Computed values

cubic Ni (nickel) (Fm$\bar{3}$m, no. 225), A step (close-packed, with a square microfacet) on the (111) surface, unreconstructed, one layer high, from the vicinal (223) surface with terraces 9.9 Å wide by r2SCAN+rVV10 on rescaled PBEsol geometries (remark: this method missed its lab check) -> step energy per repeat unit along the edge 473 meV, step energy per unit length 192.8 meV/Å